Computed values

compound, symmetry, theory, E_form [eV per atom]
Ga2 Mg1 S2 Se1 Te1, P1, r2SCAN, -0.91
F6 Li2 Ti1, P-31m, rev-vdW-DF2, -3.32
Ag3 S2 Sb1 Se1 Te1, P1, optPBE-vdW, -0.11
VSi4C5, P3m1, PBEsol, -0.12
Cd3SeTe2, Immm, PET-OMAD-S (machine-learned potential), -0.32
C4 Hf1 Nb1 Ti2, P4mm, HSE06, -0.93
Sr2Ca2Mg2AsP3, Cm, SOGGA, -1.03
FeAl2Si, P63/mmc, SevenNet-l3i5 (machine-learned potential), -0.42
Ta1 W3, Pm-3n, revTPSS, 0.13
CaMoB4, P6/mmm, WC, -0.41
Ag1 As1 Ca1 S4, I-4, PBEsol, -0.56
SrCaCd, P4/nmm, PET-MAD-S 1.6 (machine-learned potential), -0.23